[PET-OMat-S (machine-learned potential)] PbCd2BeSe4 in Pmm2 (remark: without LO-TO splitting): highest zone-center phonon frequency = 510 cm⁻¹